{"formula": "elementary step H2O* + O* → 2OH* on Al3Sc(111) with mixed Al/Sc termination", "xc": "r2SCAN+rVV10//rev-vdW-DF2", "remark": "not checked against measurements", "ΔEr (each adsorbed species calculated separately) [eV]": -0.12}